DFT results

crystal, symmetry, case, method, result, experiment
Tm3Co4Ga4, "Immm, No. 71", -, DFT-PBE, lattice parameter a 4.182 Å; lattice constant b 6.429 Å; c lattice constant 13.57 Å, -
KSrHfBiO6, F-43m, -1.5% biaxial strain in the (111) plane, DFT-PBE, lattice parameter a 8.303 Å; D_calc 7.084 g/cm^3; mean NN distance 2.224 Å; shortest Sr nearest-neighbour distance 2.851 Å; longest Sr bond length in the first coordination shell 3.077 Å; out-of-plane strain ε⊥ for the (111) orientation 1.305 %, -
SnSi3CGe3, "Cm, No. 8", +2% uniaxial strain along [100], DFT-PBEsol, lattice parameter a 7.816 Å; lattice constant b 7.593 Å; c lattice constant 6.489 Å; D_calc 4.614 g/cm^3; mean NN distance 2.144 Å; shortest Sn nearest-neighbour distance 2.262 Å, -
PtAu3Bi2Sn2, "P3m1, No. 156", -, DFT-PBE, lattice parameter a 4.464 Å; c lattice constant 11.39 Å; D_calc 12.18 g/cm^3; mean NN distance 2.843 Å; shortest Bi nearest-neighbour distance 2.890 Å; longest Bi bond length in the first coordination shell 3.019 Å, -
Ti2NbTa2C5, "R3m, No. 160", -, DFT-PBE, lattice parameter a 3.134 Å; c lattice constant 38.27 Å; D_calc 9.347 g/cm^3; mean NN distance 2.207 Å; shortest C nearest-neighbour distance 2.182 Å; longest C bond length in the first coordination shell 2.238 Å, -
Zn4SSe2Te, "Pmm2, No. 25", -1% uniaxial strain along [100], DFT-PBEsol, lattice parameter a 3.980 Å; lattice constant b 4.019 Å; c lattice constant 11.34 Å; D_calc 5.299 g/cm^3; mean NN distance 2.426 Å; shortest Zn nearest-neighbour distance 2.356 Å, -
ScSbSe2Te, "R3m, No. 160", +2.25% uniaxial strain along [1-100], PBE+D3(BJ), lattice parameter a 4.045 Å; c lattice constant 28.44 Å; D_calc 5.671 g/cm^3; mean NN distance 2.790 Å; shortest Te nearest-neighbour distance 2.840 Å; longest Te bond length in the first coordination shell 2.852 Å, -
In2AlAsSb2, "F222, No. 22", -, DFT-PBEsol, lattice parameter a 3.080 Å; lattice constant b 7.846 Å; c lattice constant 23.82 Å; D_calc 6.634 g/cm^3; mean NN distance 2.809 Å; shortest Al nearest-neighbour distance 2.798 Å, -
InGa2N3, "Cmc21, No. 36", -0.5% uniaxial strain along [100], DFT-PBEsol, lattice parameter a 3.263 Å; lattice constant b 17.21 Å; c lattice constant 5.369 Å; D_calc 6.527 g/cm^3; mean NN distance 1.974 Å; shortest Ga nearest-neighbour distance 1.931 Å, -
SnGe3O8, "Pmmm, No. 47", -3% biaxial strain in the (001) plane, DFT-PBE, lattice parameter a 2.905 Å; lattice constant b 6.266 Å; c lattice constant 6.564 Å; D_calc 6.457 g/cm^3; mean NN distance 1.883 Å; shortest Ge nearest-neighbour distance 1.814 Å, -
In4GaP5, "Imm2, No. 44", +3% uniaxial strain along [001], DFT-PBEsol, lattice parameter a 4.049 Å; lattice constant b 20.28 Å; c lattice constant 5.964 Å; D_calc 4.638 g/cm^3; mean NN distance 2.478 Å; shortest In nearest-neighbour distance 2.537 Å, -
NaYCrO4, "Pbcm, No. 57", -, PBE+U, lattice parameter a 12.00 Å; lattice constant b 5.454 Å; c lattice constant 5.281 Å, -
Mo3CrN4, "P-6m2, No. 187", -, DFT-PBEsol, lattice parameter a 2.789 Å; c lattice constant 11.08 Å; D_calc 8.808 g/cm^3; mean NN distance 2.096 Å; shortest N nearest-neighbour distance 2.036 Å; longest N bond length in the first coordination shell 2.191 Å, -
CoCrO3, "R3c, No. 161", -, PBE+U, lattice parameter a 4.943 Å; c lattice constant 13.43 Å, -
Cd2MnS3, "Imm2, No. 44", +2.25% uniaxial strain along [010], DFT-PBEsol, lattice parameter a 4.053 Å; lattice constant b 12.37 Å; c lattice constant 5.597 Å; D_calc 4.450 g/cm^3; mean NN distance 2.429 Å; shortest S nearest-neighbour distance 2.377 Å, -
Nb2O5 (niobium pentoxide), "Pmmn, No. 59", -, DFT-PBEsol, lattice parameter a 3.817 Å; lattice constant b 12.89 Å; c lattice constant 3.944 Å; D_calc 4.547 g/cm^3; mean NN distance 1.862 Å; shortest O nearest-neighbour distance 1.791 Å, Nb2O5 (phase not stated): density = 4.55 g/cm³
Sr3Ru2CrO9, "Cmcm, No. 63", -, PBE+U, lattice parameter a 5.622 Å; lattice constant b 9.706 Å; c lattice constant 13.88 Å, -
In2Ga5P7, "R3m, No. 160", +1.5% uniaxial strain along [1-100], DFT-PBEsol, lattice parameter a 3.970 Å; c lattice constant 67.50 Å; D_calc 4.342 g/cm^3; mean NN distance 2.376 Å; shortest In nearest-neighbour distance 2.479 Å; longest In bond length in the first coordination shell 2.538 Å, -
Nb (niobium), -, at 6 GPa, DFT-PBEsol, lattice parameter a 3.238 Å; D_calc 9.092 g/cm^3; mean NN distance 2.804 Å; shortest Nb nearest-neighbour distance 2.804 Å; longest Nb bond length in the first coordination shell 2.804 Å; relative volume variation -2.993 %, "Nb (Im-3m) at ambient pressure: density = 8.6 g/cm³ (wire); Nb (bcc, Im-3m) at ambient pressure: a = 3.301 Å (298 K)"
HfVCSi, "R3m, No. 160", -, DFT-PBEsol, lattice parameter a 3.087 Å; c lattice constant 19.43 Å; D_calc 8.373 g/cm^3; mean NN distance 2.236 Å; shortest Si nearest-neighbour distance 2.606 Å; longest Si bond length in the first coordination shell 3.087 Å, -
Al2NP, P3m1, -, DFT-PBE, lattice parameter a 3.486 Å; c lattice constant 5.797 Å; D_calc 2.693 g/cm^3; mean NN distance 2.036 Å, -
Sn2WMoS8, "Pmm2, No. 25", -3% biaxial strain in the (100) plane, rVV10, lattice parameter a 3.475 Å; lattice constant b 11.38 Å; c lattice constant 6.274 Å; D_calc 5.179 g/cm^3; mean NN distance 2.468 Å; shortest Sn nearest-neighbour distance 2.676 Å, -
RuNi3Si8, Cmmm, -, DFT-PBEsol, lattice parameter a 7.739 Å; lattice constant b 10.86 Å; c lattice constant 3.841 Å; D_calc 5.160 g/cm^3; mean NN distance 2.345 Å; shortest Ru nearest-neighbour distance 2.386 Å, -
Na3Li3CdBr8, "C2/m, No. 12", -0.75% biaxial strain in the (100) plane, DFT-PBEsol, lattice parameter a 11.38 Å; lattice constant b 11.31 Å; c lattice constant 7.915 Å; D_calc 3.815 g/cm^3; mean NN distance 2.784 Å; shortest Li nearest-neighbour distance 2.741 Å, -